Si-terminated hexagonal MoSi$_2$(10-11) with adsorbed SiH$_3$Cl
functional: rev-vdW-DF2
remark: this method missed its lab check
ΔE$_{ads}$ (negative for stable adsorption): -0.35 eV
formation energy (gas-phase references: SiH$_4$, HCl, H$_2$): -1.10 eV

amorphous SiO$_2$ with 4.1 OH/nm², reaction Ru(PhEt)(Et-chd) → Ru(PhEt)* + Et-chd (Ru(PhEt)(Et-chd) = (1-ethyl-1,4-cyclohexadiene)(ethylbenzene)ruthenium) at a full inhibitor layer of bis(dimethylamino)dimethylsilane (bound by SiMe2(NMe2)2 + H* → SiC4H12N* + C2H7N; 2.1 per nm²), less one molecule per cell,, in-plane cell area 1.45 nm², pressure of the gas 10 Pa
functional: transition-state theory on optB88-vdW//r²SCAN+rVV10
remark: not checked against measurements; from a constrained structure, not a true saddle; one patch of a glass that a learned potential made; other bonds change too; the constraint may raise the top; the products lie above the transition state; the reference layer relaxed to a lower form; the slab has a lower form; with estimated vibrations
lg(r$_{net}$ / s⁻¹) per site, competing pathways excluded, T = 150 °C: -23.2
lg(r$_{net}$ / s⁻¹) per site, competing pathways excluded, T = 250 °C: -18.6
lg(r$_{net}$ / s⁻¹) per site, competing pathways excluded, T = 350 °C: -15.9